Simulation summary

[HSE06@PBE] La2AlLuO6 (space group Pm), ε_[001] = -1%, uniaxial: calculated minimum direct band gap = 5.162 eV
[HSE06] Al8PAs5Sb2 (space group R3m), under biaxial strain of -1% in the (11-20) plane: calculated minimum direct band gap = 1.434 eV, E_strained − E_unstrained = 2.247 meV per atom, avg. in-plane stress (+ = tension) = -1.551 GPa
[HSE06] Ba2MgSeO6 (space group Fm-3m): calculated minimum direct band gap = 2.600 eV, median energy of optical transitions = 11.31 eV
[evGW0@r2SCAN] CsSr2BiO5 (space group Immm), lattice fixed to that of RbSr2BiO5: calculated minimum direct band gap = 3.565 eV